When a Ga atom (bonded to 5 O; to 4 O without the defect; 3.61 Å from the defect) at interstitial H (charge -1; as H on metal; nearest metals In at 1.9 Å, In at 2.3 Å, In at 2.7 Å, In at 3.2 Å and Ga at 3.4 Å) in amorphous indium-gallium oxide (1:1 In:Ga) is calculated with r2SCAN (remark: not checked against measurements; a learned potential made the glass; usually not the lowest form at this charge; without the cell's charged background, about 0.2 eV higher per unit of positive charge; with the core hole its sign may differ), the initial-state contribution to the Ga 1s binding energy shift from the average over Ga atoms in the defect-free film is 0.07 eV and the change in the atom's initial-state Ga 1s binding energy on introducing the defect is -0.21 eV.
When a Ga atom (bonded to 4 O; 3.40 Å from the defect) at interstitial H (charge -1; as H on metal; nearest metals Ga at 1.6 Å, In at 2.3 Å, Zn at 2.7 Å, Ga at 3.0 Å and Ga at 3.0 Å) in InGaZnO4 in a low-density amorphous state at 4.75 g/cm³ is calculated with r2SCAN (remark: not checked against measurements; a learned potential made the glass; usually not the lowest form at this charge; includes a lasting rearrangement of the glass; without the cell's charged background, about 0.2 eV higher per unit of positive charge; with the core hole its sign may differ), the initial-state contribution to the Ga 1s binding energy shift from the average over Ga atoms in the defect-free film is -0.04 eV and the change in the atom's initial-state Ga 1s binding energy on introducing the defect is -0.05 eV.
We ran r2SCAN on a Ga atom (bonded to 4 O; 3.51 Å from the defect) at an O vacancy holding one H (charge -1; as H on metal; the missing O was bonded to 1 In, 1 Ga and 1 Zn; nearest metals Ga at 1.8 Å, Zn at 2.0 Å, In at 2.5 Å, Zn at 3.0 Å and Zn at 3.3 Å) in amorphous InGaZnO_x (In/Ga/Zn molar ratio 2/1/2) (remark: not checked against measurements; a learned potential made the glass; it may ionize in a larger cell; metals trap two of the electrons, and in HSE06 such forms are almost never as stable as charge +1; includes a lasting rearrangement of the glass; without the cell's charged background, about 0.2 eV higher per unit of positive charge; with the core hole its sign may differ) and found that its initial-state contribution to the Ga 1s binding energy shift from the average over Ga atoms in the defect-free film is 0.33 eV and its change in the atom's initial-state Ga 1s binding energy on introducing the defect is 0.27 eV.
We ran r2SCAN on a Ga atom (neighbours O at 1.81, 1.86, 1.90, 1.91 and 2.10 Å; nearest metal Ga at 2.90 Å) in amorphous Ga-Zn oxide (Ga:Zn = 5:1) (defect-free, quenched sample 2) (remark: not checked against measurements; a learned potential made the glass) and found that its initial-state contribution to the Ga 1s binding energy shift from the average over Ga atoms in the defect-free film is -0.03 eV.
When a Ga atom (with a share of the trapped electrons; neighbours O at 1.82, 1.84 and 1.90 Å; nearest metal In at 2.90 Å; 1.59 Å from the defect) at an O vacancy (charge 0; the missing O was bonded to 2 In and 1 Ga; nearest metals Ga at 1.6 Å, In at 1.8 Å, In at 1.9 Å, In at 3.1 Å and Ga at 3.3 Å) in amorphous In-Ga-Zn oxide (In:Ga:Zn = 4:2:3) is calculated with r2SCAN (remark: not checked against measurements; a learned potential made the glass; with the core hole its sign may differ), the initial-state contribution to the Ga 1s binding energy shift from the average over Ga atoms in the defect-free film is 0.51 eV and the change in the atom's initial-state Ga 1s binding energy on introducing the defect is 0.51 eV.
When a Ga atom (bonded to 5 O; 2.57 Å from the defect) at interstitial H (charge +1; as a hydroxyl; nearest metals In at 2.4 Å, Ga at 2.6 Å, In at 2.7 Å, In at 2.9 Å and Ga at 3.2 Å) in amorphous indium-gallium oxide (3:1 In:Ga) is calculated with r2SCAN (remark: not checked against measurements; a learned potential made the glass; without the cell's charged background, about 0.2 eV higher per unit of positive charge; with the core hole its sign may differ), the initial-state contribution to the Ga 1s binding energy shift from the average over Ga atoms in the defect-free film is 0.54 eV and the change in the atom's initial-state Ga 1s binding energy on introducing the defect is 0.29 eV.
When a Ga atom (bonded to 4 O; 3.95 Å from the defect) at interstitial H (charge -1; as a hydroxyl; nearest metals In at 2.6 Å, Ga at 2.6 Å, In at 2.6 Å, Ga at 2.9 Å and Ga at 3.3 Å) in amorphous InGaZnO_x (In/Ga/Zn molar ratio 1/2/1) is calculated with r2SCAN (remark: not checked against measurements; a learned potential made the glass; metals trap two of the electrons, and in HSE06 such forms are almost never as stable as charge +1; includes a lasting rearrangement of the glass; without the cell's charged background, about 0.2 eV higher per unit of positive charge; with the core hole its sign may differ), the initial-state contribution to the Ga 1s binding energy shift from the average over Ga atoms in the defect-free film is 0.30 eV and the change in the atom's initial-state Ga 1s binding energy on introducing the defect is 0.02 eV.
When a Ga atom (bonded to 4 O; 3.16 Å from the defect) at interstitial H (charge +1; as a hydroxyl; nearest metals Ga at 2.3 Å, Zn at 2.6 Å, Ga at 2.9 Å, In at 3.1 Å and Ga at 3.2 Å) in amorphous InGaZnO_x (In/Ga/Zn molar ratio 2/2/1) is calculated with r2SCAN (remark: not checked against measurements; a learned potential made the glass; includes a lasting rearrangement of the glass; without the cell's charged background, about 0.2 eV higher per unit of positive charge; with the core hole its sign may differ), the initial-state contribution to the Ga 1s binding energy shift from the average over Ga atoms in the defect-free film is 0.41 eV and the change in the atom's initial-state Ga 1s binding energy on introducing the defect is -0.05 eV.
We ran r2SCAN on a Ga atom (bonded to 5 O; 2.57 Å from the defect) at interstitial H (charge -1; as H on metal; nearest metals Zn at 1.9 Å, In at 1.9 Å, Ga at 2.6 Å, In at 2.8 Å and Zn at 2.8 Å) in amorphous In-Ga-Zn oxide (In:Ga:Zn = 1:3:2) (remark: not checked against measurements; a learned potential made the glass; usually not the lowest form at this charge; includes a lasting rearrangement of the glass; without the cell's charged background, about 0.2 eV higher per unit of positive charge; with the core hole its sign may differ) and found that its initial-state contribution to the Ga 1s binding energy shift from the average over Ga atoms in the defect-free film is -0.01 eV and its change in the atom's initial-state Ga 1s binding energy on introducing the defect is 0.07 eV.
When a Ga atom (bonded to 4 O; 3.59 Å from the defect) at an O vacancy holding two H (charge +2; as one H on metal and a hydroxyl; the missing O was bonded to 4 Ga; nearest metals Ga at 1.8 Å, Ga at 2.1 Å, Ga at 2.2 Å, Ga at 2.4 Å and Ga at 3.3 Å) in am-Ga2O3 is calculated with r2SCAN (remark: not checked against measurements; a learned potential made the glass; without the cell's charged background, about 0.2 eV higher per unit of positive charge; with the core hole its sign may differ), the initial-state contribution to the Ga 1s binding energy shift from the average over Ga atoms in the defect-free film is 0.18 eV and the change in the atom's initial-state Ga 1s binding energy on introducing the defect is -0.08 eV.
We ran r2SCAN on a Ga atom (bonded to 4 O; 3.96 Å from the defect) at interstitial H (charge -1; as H on metal; nearest metals In at 1.7 Å, In at 2.1 Å, In at 3.1 Å, In at 3.5 Å and Ga at 4.0 Å) in amorphous In-Ga-Zn oxide (In:Ga:Zn = 3:1:1) (remark: not checked against measurements; a learned potential made the glass; usually not the lowest form at this charge; includes a lasting rearrangement of the glass; without the cell's charged background, about 0.2 eV higher per unit of positive charge; with the core hole its sign may differ) and found that its initial-state contribution to the Ga 1s binding energy shift from the average over Ga atoms in the defect-free film is 0.10 eV and its change in the atom's initial-state Ga 1s binding energy on introducing the defect is 0.09 eV.
We ran r2SCAN on a Ga atom (bonded to 6 O; 3.69 Å from the defect) at an O vacancy (charge 0; the missing O was bonded to 3 Ga; nearest metals Ga at 1.5 Å, Ga at 1.7 Å, Ga at 2.3 Å, Ga at 3.1 Å and Zn at 3.1 Å) in amorphous InGaZnO_x (In/Ga/Zn molar ratio 1/4/1) (remark: not checked against measurements; a learned potential made the glass; with the core hole its sign may differ) and found that its initial-state contribution to the Ga 1s binding energy shift from the average over Ga atoms in the defect-free film is -0.45 eV and its change in the atom's initial-state Ga 1s binding energy on introducing the defect is 0.06 eV.
We ran r2SCAN on a Ga atom (bonded to 4 O; 3.77 Å from the defect) at interstitial H (charge -1; as H on metal; nearest metals Zn at 1.7 Å, Zn at 1.7 Å, In at 2.5 Å, Ga at 3.0 Å and Zn at 3.2 Å) in amorphous InGaZnO_x (In/Ga/Zn molar ratio 2/1/1) (remark: not checked against measurements; a learned potential made the glass; usually not the lowest form at this charge; without the cell's charged background, about 0.2 eV higher per unit of positive charge; with the core hole its sign may differ) and found that its initial-state contribution to the Ga 1s binding energy shift from the average over Ga atoms in the defect-free film is 0.07 eV and its change in the atom's initial-state Ga 1s binding energy on introducing the defect is -0.06 eV.